DFT results

Hf3Ge2 in P4/mbm, no. 127, neutral hafnium vacancy (4-fold site), 30 atoms per supercell by r2SCAN => DOS within ~0.4 eV of EF 0.541 states/eV per atom
zincblende ZnO, (1 1 0)-oriented surface, thickness t = 8.1 Å by PBEsol+U (remark: doubtful: it includes the strain energy of another functional's geometry) => surface energy per unit area 1.08 J m-2
herzenbergite (SnS), 2D slab, N = 2 layers by rev-vdW-DF2 => EA 3.49 eV; vs experiment: SnS (Pnma): electron affinity = 3.65 eV (single crystal, 300 K, XPS and IPES)
SnGeSeTe in R3m, no. 160, (11-20)-oriented surface, thickness t = 8.5 Å by HSE06 => calculated direct gap Eg,dir 1.267 eV
WSTe, neutral sulfur-on-tellurium antisite in a sheet, 36 atoms per supercell by PBE => calculated largest eigenvalue gap in the neighborhood of the Fermi level 1.164 eV, calculated E_LUMO − E_HOMO 1.164 eV
TaNbAsP in Imm2, (010) surface, 3.4 Å film by vdW-DF-cx => ionization potential (IP) 4.97 eV
Bi4Sb2STe8 in C2/m, sheet, 1 layer by r2SCAN => ionization potential (IP) 5.32 eV
ordered Mg0.5Zn0.5O in P4/mmm, no. 123 by LDA => atomic volume 9.2 Å³/atom